cesium sodium fluoride (CsNa2F3) (Immm, No. 71) was studied in SOGGA (remark: doubtful), where its harmonic average of the effective mass of holes over crystal directions equals 2.517 m₀. magnesium cadmium zinc selenide (MgCd2ZnSe4) (P3m1, No. 156) was studied in GGA-PBEsol, where its harmonic average of the effective mass of holes over crystal directions equals 0.275 m₀, its Hill shear modulus equals 16.34 GPa, its Young's modulus (Voigt–Reuss–Hill average) equals 44.42 GPa, its C11 equals 74.07 GPa and its C12 equals 42.48 GPa. Within DFT-LDA, W4MoS7Se3 (Cm, No. 8) is found to have a harmonic average of the effective mass of holes over crystal directions of 0.749 m₀. Within r²SCAN, KAgReBr3Cl3 (P1, No. 1) (remark: doubtful) is found to have a harmonic average of the effective mass of holes over crystal directions of 3.115 m₀. Within r²SCAN, yttrium orthoaluminate (Imma, No. 74) (remark: doubtful) is found to have a harmonic average of the effective mass of holes over crystal directions of 1.021 m₀. Within r²SCAN, CdAt2 (Fdd2, No. 43) is found to have a harmonic average of the effective mass of holes over crystal directions of 0.547 m₀. SrScAgSSe2 (Cmcm) was studied in r²SCAN, where its harmonic average of the effective mass of holes over crystal directions equals 0.449 m₀. Within rVV10, Zr3S5Te (P31m, No. 157) is found to have a harmonic average of the effective mass of holes over crystal directions of 0.576 m₀, a Hill shear modulus of 20.78 GPa, a Young's modulus (Voigt–Reuss–Hill average) of 51.42 GPa, a C11 of 112.8 GPa and a C12 of 23.40 GPa. Within HSE, Pb2Sn2Se3Te (Amm2, No. 38) is found to have a harmonic average of the effective mass of holes over crystal directions of 0.115 m₀. Within r²SCAN, a two-dimensional (2D) nanosheet of CoFCl (P21/m, No. 11) (2-layer slab) is found to have a harmonic average of the effective mass of holes over crystal directions of 5.298 m₀ and a maximum spin magnetic moment on a single atom of 2.633 μ_B. Sr2Pb4TeSe5 (C2, No. 5) was studied in HSE, where its harmonic average of the effective mass of holes over crystal directions equals 0.241 m₀ and its mixing energy relative to SrPb2Te3 and SrPb2Se3 in the Immm structure equals 9.848 meV per atom. Cs3Ag2Cl3IBr (I-4m2, No. 119) was studied in r²SCAN, where its harmonic average of the effective mass of holes over crystal directions equals 0.785 m₀. barium strontium hafnium oxide (BaSrHf2O6) (Pm, No. 6) was studied in r²SCAN (remark: doubtful), where its harmonic average of the effective mass of holes over crystal directions equals 2.477 m₀. A sheet of FeWO4Cl (P4/nmm) (1 layer) was studied in r²SCAN (remark: not the ground state; doubtful), where its harmonic average of the effective mass of holes over crystal directions equals 4.311 m₀. calcium molybdenum nitride (Ca2MoN3) (P-1, No. 2) was studied in r²SCAN+D3(BJ) (remark: doubtful), where its harmonic average of the effective mass of holes over crystal directions equals 1.447 m₀. Within DFT-LDA, sodium aluminum scandium selenide (Na2AlScSe4) (P2/m, No. 10) is found to have a harmonic average of the effective mass of holes over crystal directions of 0.353 m₀. Within rVV10, a sheet of WMo2S5Te (Cm) (2 layers) is found to have a harmonic average of the effective mass of holes over crystal directions of 1.562 m₀. Within GGA-PBEsol, Ga2AlPAs2 (Imm2, No. 44) is found to have a harmonic average of the effective mass of holes over crystal directions of 0.176 m₀, a Hill shear modulus of 44.41 GPa, a Young's modulus (Voigt–Reuss–Hill average) of 111.3 GPa, a Voigt-Reuss-Hill Poisson ratio ν_VRH of 0.253 and a H_V (empirical estimate) of 6.706 GPa. zirconium molybdenum oxide (ZrMoO5) (C2/c, No. 15) was studied in r²SCAN (remark: doubtful), where its harmonic average of the effective mass of holes over crystal directions equals 0.621 m₀. AlOCl (Pca21) was studied in DFT-LDA, where its harmonic average of the effective mass of holes over crystal directions equals 1.603 m₀. AcHO2 (P21/m, No. 11) was studied in DFT-LDA (remark: doubtful), where its harmonic average of the effective mass of holes over crystal directions equals 3.977 m₀. Ga5PAs3Sb (Imm2, No. 44) was studied in GGA-PBEsol (remark: doubtful: the gap is so narrow that the bands may be inverted), where its harmonic average of the effective mass of holes over crystal directions equals 0.064 m₀. Rb2NaMnH6 (P-3m1) was studied in revTPSS (remark: doubtful), where its harmonic average of the effective mass of holes over crystal directions equals 8.289 m₀. Ag2CdSnTeS2Se (Cm, No. 8) was studied in mBJ (remark: doubtful), where its harmonic average of the effective mass of holes over crystal directions equals 0.433 m₀.